DFT results

transition-state theory on optB88-vdW//r2SCAN+rVV10 (no better than guessing on published processes) predicts that the initial uptake of MoCl5 after the inhibitor butylphosphonic acid (100 Pa; a layer with a one-molecule gap in each cell wherever it stays) on bare Mo(110) versus amorphous HfO2 with 6.7 OH per nm² (precursor at 10 Pa) (remark: r2SCAN+rVV10 missed its lab check on sticking probabilities; first steps on ideal surfaces, not a film's selectivity; one patch of a glass that a learned potential made; this approach missed its lab check on selectivity; uptake on HfO2 is rough) has a log10 of the uptake rate on Mo(110) over that on HfO2 (250 °C) of 0.0.